r2SCAN+rVV10 gives Ca$_{2}$PoI$_{2}$ in P$\bar{3}$m1, #164 a 1L electron affinity of 3.17 eV, a layer thickness z$_{max}$ − z$_{min}$ from atomic coordinates of 7.29 Å, a monolayer strain on release from the crystal of 0.0 %, an interlayer spacing in the crystal of 10.71 Å and a shortest distance between atoms in adjacent layers of 4.32 Å.

r2SCAN+rVV10 gives C$_{16}$H$_{20}$CuMo$_{6}$N$_{6}$O$_{22}$ in P$\bar{1}$, #2 a 1L electron affinity of 2.98 eV, a monolayer total magnetic moment of 1 μB per formula unit, a layer thickness z$_{max}$ − z$_{min}$ from atomic coordinates of 11.52 Å, an interlayer spacing in the crystal of 9.28 Å and a shortest distance between atoms in adjacent layers of 2.06 Å.

r2SCAN+rVV10 gives BaAs$_{2}$F$_{8}$ in C2/m, #12 a 1L electron affinity of 2.08 eV, a layer thickness z$_{max}$ − z$_{min}$ from atomic coordinates of 5.31 Å, an interlayer spacing in the crystal of 6.80 Å and a shortest distance between atoms in adjacent layers of 2.97 Å.

r2SCAN+rVV10 gives IO3 in P-1 a 1L electron affinity of 5.66 eV, a layer thickness z$_{max}$ − z$_{min}$ from atomic coordinates of 2.50 Å, an interlayer spacing in the crystal of 4.75 Å and a shortest distance between atoms in adjacent layers of 2.82 Å.

r2SCAN+rVV10 predicts that tungsten nitride trichloride in P$\bar{1}$, #2 has a 1L electron affinity of 5.60 eV, a layer thickness z$_{max}$ − z$_{min}$ from atomic coordinates of 5.98 Å, an interlayer spacing in the crystal of 6.74 Å and a shortest distance between atoms in adjacent layers of 3.39 Å.

r2SCAN+rVV10 predicts that beryllium telluride in P$\bar{3}$m1, #164 has a 1L electron affinity of 2.63 eV, a layer thickness z$_{max}$ − z$_{min}$ from atomic coordinates of 3.41 Å, a monolayer strain on release from the crystal of 0.0 %, an interlayer spacing in the crystal of 6.98 Å and a shortest distance between atoms in adjacent layers of 4.23 Å.

r2SCAN+rVV10 gives UBr2Cl2 in C2/m a 1L electron affinity of 5.55 eV, a monolayer total magnetic moment of 2 μB per formula unit, a layer thickness z$_{max}$ − z$_{min}$ from atomic coordinates of 5.17 Å, an interlayer spacing in the crystal of 6.99 Å and a shortest distance between atoms in adjacent layers of 3.70 Å.

r2SCAN+rVV10 gives phosphorus trioxide in P2$_{1}$, #4 (layer: kind 1 of 2) a 1L electron affinity of 2.18 eV, a layer thickness z$_{max}$ − z$_{min}$ from atomic coordinates of 1.97 Å, an interlayer spacing in the crystal of 3.98 Å and a shortest distance between atoms in adjacent layers of 3.14 Å.

r2SCAN+rVV10 predicts that calcium zinc chloride (CaZn$_{2}$Cl$_{6}$) in C2/m, #12 has a 1L electron affinity of 3.14 eV, a layer thickness z$_{max}$ − z$_{min}$ from atomic coordinates of 7.74 Å, an interlayer spacing in the crystal of 9.92 Å and a shortest distance between atoms in adjacent layers of 3.62 Å.

r2SCAN+rVV10 gives ErW(CN)8·4H2O in P4/nmm (remark: 4f levels left out) a 1L electron affinity of 5.73 eV, a layer thickness z$_{max}$ − z$_{min}$ from atomic coordinates of 7.10 Å, a monolayer strain on release from the crystal of -4.0 %, an interlayer spacing in the crystal of 7.67 Å and a shortest distance between atoms in adjacent layers of 1.83 Å.

r2SCAN+rVV10 predicts that Bi$_{2}$O$_{2}$(C$_{4}$O$_{4}$) in C2/m, #12 has a 1L electron affinity of 1.96 eV, a layer thickness z$_{max}$ − z$_{min}$ from atomic coordinates of 2.75 Å, an interlayer spacing in the crystal of 4.79 Å and a shortest distance between atoms in adjacent layers of 2.90 Å.

r2SCAN+rVV10 gives Sb2OS2 in C2/m a 1L electron affinity of 3.35 eV, a layer thickness z$_{max}$ − z$_{min}$ from atomic coordinates of 3.14 Å, an interlayer spacing in the crystal of 5.37 Å and a shortest distance between atoms in adjacent layers of 3.53 Å.